{"compound": "AlV2O4", "space_group": "Imma", "method": "r2SCAN+U", "enthalpy of formation [eV per atom]": -2.7}